Computed values

With HLE16, we obtain for Ga on the Sn site in Ge5Si5Sn2 (space group P-4m2) (1 in 4) a calculated widest band gap in the vicinity of the Fermi level of 0.638 eV and a calculated electronic gap between occupied and empty levels of 0.000 eV.
With r2SCAN, we obtain for the Au3V(1 0 1) surface (space group P4/nmm) (9.1 Å film) a surface formation energy of 1.2 J m⁻².